Simulation summary

Calculations on Y4PSbBi2 in P2/m with r2SCAN+D3(BJ) yield a DOS near EF (about ±0.4 eV) of 0.150 states/eV per atom. With WC, we obtain for wolframite-type MgMoO4 an average electron effective mass of 1.84 mₑ.